Computed values

When Mg₂ZnCdO₄ [P4̄m2, no. 115] (2 + 2 superlattice) is calculated with MACE-MPA-0 (machine-learned potential), the formation enthalpy is -2.05 eV atom⁻¹.
We ran DFT-PBEsol on HfZrSe₂Te₂ [Pm, no. 6] (remark: doubtful: it includes the strain energy of another functional's geometry) and found that its formation enthalpy is -1.09 eV atom⁻¹.
When CoPdNi [P3m1] is calculated with PET-OMat-S (machine-learned potential), the formation enthalpy is 0.07 eV atom⁻¹.
When SnTiSe₄ [I4̄, no. 82] is calculated with DFT-PBE, the formation enthalpy is -0.58 eV atom⁻¹.
When Ti2TaNbMo4 [P21/m] (2 + 2 superlattice) is calculated with DFT-PBE, the formation enthalpy is -0.07 eV atom⁻¹.
When a two-dimensional crystal of HfSe₂ is calculated with PBE+D3(BJ), the formation enthalpy is -1.06 eV atom⁻¹.
When Ni2AgSn [Fm-3m] is calculated with DFT-PBE (remark: doubtful: it includes the strain energy of another functional's geometry), the formation enthalpy is -0.03 eV atom⁻¹.
We ran SevenNet-l3i5+D3(BJ) (machine-learned potential) on InAlO3 [P63/mmc] and found that its formation enthalpy is -2.35 eV atom⁻¹.